Simulation summary

ruthenium monosilicide (RuSi) in Pm-3m, stretched along [110], otherwise unconstrained by RPBE (remark: past the first instability in r2SCAN) → σ_true at 7.5% tensile strain 15.6 GPa, σ_true at 10% tensile strain 19.8 GPa, σ_true at 12.5% tensile strain 22.9 GPa, σ_true at 15% tensile strain 25.3 GPa, σ_true at 17.5% tensile strain 27.0 GPa, σ_true at 20% tensile strain 28.1 GPa
rutile germanium(IV) oxide, Ni substituting for Ge (Ni_Ge), minimum-energy configuration at every charge state by r2SCAN meta-GGA (remark: not checked against measurements) → defect relaxation volume in charge state -2 at EF = E_VBM 6.4 Å^3, defect relaxation volume in charge state -2 at EF = E_CBM -10.1 Å^3